Calculated properties

Compound; Space group; Method; Result
CoFBr; P21/m; rVV10; volume per atom 18 Å^3/atom
monoclinic NaCd₂InSe₃S; Cm; hybrid DFT (HSE06); computed band gap 2.0 eV